DFT results

[SCAN] Ca4BiAsO (#63) (remark: doubtful: it includes the strain energy of another functional's geometry): formation energy = -1.78 eV/atom
[r2SCAN] LaAlOSe2 (#12): formation energy = -2.29 eV/atom